Computed values

Ta8Nb3W2 in P-1, no. 2, (021)-oriented surface
functional: r²SCAN
work function Φ: 4.75 eV

beta-DyAl3 in R-3m, no. 166, (01-15)-oriented surface
functional: GGA-PBEsol
work function Φ: 4.19 eV